Computed values

[SevenNet-0 (machine-learned potential)] Cr3Fe4 (C2/m), (100) surface, 12.4 Å film: E_surf = 2.41 J m⁻²
[GGA-PBEsol] hexagonal InGaO3 (P63/mmc), neutral Ga vacancy, 30-atom cell: average outward movement of the atoms coordinating the defect site = 0.110 Å, largest host-atom relaxation distance = 0.118 Å
[MACE-MPA-0 (machine-learned potential)] InGa2AsSb2 (P3m1), neutral Sb-on-As antisite, 24-atom cell, from the pure elements: ΔEf = 0.11 eV
[GGA-PBEsol] baddeleyite-type HfO2(0 0 1) surface, 5.2 Å thick layer: conduction band minimum below the vacuum level = 2.89 eV [experiment: HfO2 (phase not stated): electron affinity = 2.5 eV]